{"compound": "AlGa₄LuP₆", "space_group": "P3m1, no. 156", "method": "HSE06 hybrid DFT", "volume per atom [A^3/atom]": 22}
{"compound": "Ta2GaC MAX phase", "space_group": "P63/mmc", "system": "-1.2% biaxial strain in the (0001) plane", "method": "HISS+SOC", "volume per atom [A^3/atom]": 14}
{"compound": "Cd₃SSe₂", "space_group": "Imm2, no. 44", "method": "r2SCAN meta-GGA", "volume per atom [A^3/atom]": 28}
{"compound": "1T-hafnium(IV) selenide", "space_group": "P3̄m1, no. 164", "method": "DFT-LDA", "volume per atom [A^3/atom]": 23}
{"compound": "BBaBrO₃Pb", "space_group": "P3, no. 143", "method": "DFT (PBEsol)", "volume per atom [A^3/atom]": 22}
{"compound": "Br₄Cu₂Zn", "space_group": "P4̄2m, no. 111", "method": "HISS", "volume per atom [A^3/atom]": 26}
{"compound": "Ge₄Ni₂Pd", "space_group": "R3̄m, no. 166", "system": "(0001) plane strained biaxially by +3%", "method": "GAM", "volume per atom [A^3/atom]": 17}
{"compound": "Mg2CuIn", "space_group": "Cmmm", "method": "DFT-LDA", "volume per atom [A^3/atom]": 18}